First-principles data

Task: estimate the r²SCAN+rVV10 result for an inhibitor layer of butanethiol (bound by BuSH + NH2* → C4H9S* + NH3) on amorphous Si3N4 film surface with NH2 and NH site densities of 4.3 and 4.3 nm⁻², respectively (surface cell area 1.16 nm²) (remark: this method missed its lab check on layers' densities and losses; one patch of a glass that a learned potential made; the slab has a lower form; this layer may not form).
Answer: reaction energy per added molecule (from 0 to 0.9 per nm²) -0.37 eV, reaction energy per added molecule (from 0.9 to 1.7 per nm²) -0.35 eV, reaction energy per added molecule (from 1.7 to 2.6 per nm²) -0.41 eV and reaction energy per added molecule (from 2.6 to 3.4 per nm²) 0.14 eV

Task: estimate the PBE0-D3(BJ)//ωB97X-D3(BJ) result for the gas-phase dissociation AlMe2(dmp) → AlMe2 + dmp (dmp: 3-dimethylaminopropyl) (remark: not checked against measurements).
Answer: bond dissociation energy at 0 K 4.19 eV

Task: estimate the DFT-r2SCAN result for N on O's site next to a vacancy of O in beta-Ga2O3 (C2/m) (charge -1, on the O site with 3 Ga at 1.84 to 1.94 Å and the O site with 4 Ga at 1.87 to 2.07 Å).
Answer: Bader charge of Ga (one atom 2.9 Å from the defect's centre) 1.30 e, Bader charge of O (one atom 3.0 Å from the defect's centre) -1.29 e, Bader charge of O (one atom 3.1 Å from the defect's centre) -1.32 e, Bader charge of Ga (one atom 3.2 Å from the defect's centre) 1.93 e, Bader charge of O (one atom 3.3 Å from the defect's centre) -1.31 e and Bader charge of O (mean over 4 atoms 3.8 Å from the defect's centre) -1.30 e

Task: estimate the r²SCAN+rVV10 result for polar orthorhombic HfO2 (space group Pca2_1) with 3.12% of the cations replaced by Sc and 3.12% by Nb (unstressed, one Hf30ScNbO64 special quasi-random structure, single-domain, long axis labelled 1, positive 3 along the polarization relative to the fluorite parent phase) (remark: not checked against measurements).
Answer: piezoelectric constant e33 -1.39 C/m², piezoelectric constant e31 -1.67 C/m², piezoelectric constant e32 -1.49 C/m², piezoelectric constant e15 -0.26 C/m² and piezoelectric constant e24 0.65 C/m²

Task: estimate the harmonic transition-state theory on optB88-vdW//rev-vdW-DF2 result for the reaction CH* → C* + H* on Si-terminated MnP-type RhSi(011) (axes b < a < c) (remark: the same calculation in rev-vdW-DF2 missed its lab check on barriers).
Answer: log10 of the forward rate constant in s⁻¹ (200 °C) -0.9, log10 of the forward rate constant in s⁻¹ (300 °C) 1.6, log10 of the forward rate constant in s⁻¹ (400 °C) 3.3 and log10 of the backward rate constant in s⁻¹ (300 °C, per site at unit coverages) 5.9

Task: estimate the rev-vdW-DF2 result for the CCHCHCHCH ring adsorbed on the silicon-terminated (210) face of HfSi (axes ordered b < c < a).
Answer: net Bader charge on the adsorbate -1.30 e, work function change on adsorption (one adsorbate per 1.07 nm²) -0.28 eV and highest harmonic wavenumber of the adsorbate 3143 cm-1

Q: What does r²SCAN+rVV10 give for the reaction Hf* + F* + CH3OH(g) → Hf(OCH3)* + HF(g) at a top Hf atom (originally bonded to 6 F) on amorphous HfF4 (1.39 nm² supercell) (remark: not checked against measurements; one site of one small amorphous model)?
A: The reaction energy of the ligand's uptake is 0.02 eV.

Q: What does optB88-vdW//rev-vdW-DF2 give for Ta(NH)Cl4(ads) → TaCl4(ads) + NH(ads) on ε-TaN(10-11) (N termination) (remark: this method puts whole depositions too far uphill; a bond is so stretched that an adsorbate may be little more than its pieces)?
A: The reaction energy (each species adsorbed separately) is -0.59 eV.

Task: estimate the DFT-PBEsol result for the Σ33(554)[1-10] symmetric tilt boundary in a bcc Nb bicrystal (remark: not checked against measurements).
Answer: work of separation 3.95 J/m²

Q: What does RPBE//rev-vdW-DF2 give for the reaction Ru(PhEt)(chd)* → Ru(chd)* + PhEt* on Ru(0001) precovered with 7.5 NH per nm² (1.59 nm² cell, PhEt: ethylbenzene, chd: 1,3-cyclohexadiene) (remark: DFT didn't follow the whole path; the reactant is unbound in this method, so this means little)?
A: The activation barrier from the adsorbed reactant is 2.21 eV.

Task: estimate the PBEsol ΔSCF on r²SCAN+rVV10 geometries result for a surface O atom (bonded to Si, and to Mo of the adsorbate; 0.1 Å above the adsorbate-free surface's top heavy atom) beside the adsorbed product of the step O-H* + MoOCl4 → O-MoOCl3* + HCl on (101)-oriented α-cristobalite SiO2 with a single-silanol surface concentration of 4.9 × 10¹⁴ cm⁻² (θ = 0.61 nm⁻²) (remark: its lab check passed, but had no case like this; the product may have lower forms).
Answer: core-level O 1s binding energy (from the vacuum level of the adsorbate-free surface, calibrated to one measured line) 538.09 eV and core-level O 1s binding-energy shift (relative to the substrate's own line) 0.15 eV

Q: What does optB86b-vdW on r²SCAN geometries give for interstitial gold (Au_i) diffusion in TiC (titanium(IV) carbide) (No. 225) (remark: not checked against measurements)?
A: The migration barrier (in all three dimensions) is 4.24 eV, the solution energy at the highest saddle (against bulk Au) is 11.78 eV, the energy of the true interstitial above the lowest form, where it takes a host atom's site is 3.89 eV and the migration barrier as a true interstitial, never resting on a host atom's site is 0.68 eV.

Q: What does DD-r²SCAN give for F migration by the interstitial mechanism in BN (F-43m) (path: the lowest for long-range travel, charge +1) (remark: depends on the cell's size; not checked against measurements)?
A: The lowest principal value of the saddle's elastic dipole less the ground state's orientation average (positive if it expands the crystal) is -15.1 eV, the middle principal value of the saddle's elastic dipole less the ground state's orientation average (positive if it expands the crystal) is 13.9 eV and the highest principal value of the saddle's elastic dipole less the ground state's orientation average (positive if it expands the crystal) is 22.3 eV.

Q: What does DFT-HSE06 give for Zr5Rh2In4 (No. 55) (r²SCAN geometry, c < a < b setting)?
A: The ballistic conductance per area (across the (111) plane) is 0.328 ×10¹⁵ S/m².

Task: estimate the ωB97M-V/SMD//B3LYP-D4 with no outer waters result for RuF(H2O)5²⁺ (aq) (octahedral, one unpaired electron).
Answer: intrinsic atomic orbital charge on Ru 1.47 e, intrinsic atomic orbital charge on the F ligand -0.62 e, mean intrinsic atomic orbital charge per water ligand 0.23 e, intrinsic atomic orbital charge on the most positive H 0.455 e and spin population on Ru 0.90

Q: What does r²SCAN-D4//ωB97X-D3(BJ) give for gaseous Ru(allyl) (name: (allyl)ruthenium) (remark: not checked against measurements; a ground state's spin is unsure; lacks the spin-orbit correction)?
A: The adiabatic electron affinity is 0.50 eV.

Q: What does r²SCAN+rVV10//rev-vdW-DF2 give for the reaction MoF2* → MoF* + F* on Mo(110) precovered with 8.0 N per nm² (1.12 nm² cell) (remark: this method puts whole depositions too far uphill; the surface itself rearranges)?
A: The reaction energy (each species adsorbed separately) is -0.01 eV.

Task: estimate the DFT-r2SCAN result for hydrogen at an interstitial site complexed with an oxygen vacancy defect in HfSiO4 (hafnium(IV) silicate) (No. 141) (charge -1, C1 symmetry, local vibrational mode: the 2nd highest of 2) (remark: may lie within the host's longitudinal optical band).
Answer: share of the mode's kinetic energy (on the defect's H) 0.77, share of the mode's kinetic energy (on an O 2.17 Å from the defect's H) 0.11 and angle of the motion from the c axis (for the defect's H) 33 degrees

Q: What does r²SCAN+rVV10 with HSE06 band edges give for Ga on Al's site in In3AlAs4 (P-43m) (an ordered alloy, with the pure elements as reservoirs) (remark: not checked against measurements)?
A: The formation energy with Fermi level in mid gap is 0.39 eV and the most stable charge with Fermi level in mid gap is 0.00 e.

Task: estimate the RPBE//rev-vdW-DF2 result for OH on the mixed nitrogen/titanium-terminated TiN (100) surface (remark: the same calculation in rev-vdW-DF2 missed its lab check).
Answer: formation energy (against H2O(g) and H2(g)) -0.67 eV

Task: estimate the harmonic transition-state theory on r²SCAN+rVV10//rev-vdW-DF2 result for the reaction Ti(C2H5)Br3* → Ti(C2H4)Br3* + H* on Al-terminated Al3Ti(110) (remark: the same calculation in rev-vdW-DF2 missed its lab check on barriers).
Answer: log10 of the forward rate constant in s⁻¹ (200 °C) -1.7, log10 of the forward rate constant in s⁻¹ (300 °C) 0.8, log10 of the forward rate constant in s⁻¹ (400 °C) 2.5 and log10 of the backward rate constant in s⁻¹ (300 °C, per site at unit coverages) 3.3

Task: estimate the DD-RSH-CAM result for copper at an interstitial site in t-zirconium(IV) oxide (remark: a lower state may be missing; this method missed its lab check on levels).
Answer: emission width at 300 K (hole capture at charge +1) 0.75 eV

Q: What does CCSD(T)//ωB97X-D3(BJ) give for the vapor-phase ligand metathesis of BBr3 with Al(CH3)3 giving BBr2CH3 and Al(CH3)2Br (remark: not checked against measurements)?
A: The reaction enthalpy at 298 K is -123.4 kJ/mol.

Task: estimate the ωB97M-V//ωB97X-D3(BJ) result for gaseous SiF2(NEt2) (name: (diethylamido)difluorosilicon).
Answer: change in the cation's energy on relaxing from the neutral's geometry -1.21 eV and change in the anion's energy on relaxing from the neutral's geometry -0.90 eV